MgZn3Se4 in P-43m, Ta on Mg's site, an ordered alloy; DFT (r2SCAN); Bader charge on Ta for defect charge state q = +3 1.93 e; Bader charge on Ta for defect charge state q = +2 1.75 e; Bader charge on Ta for defect charge state q = +1 1.51 e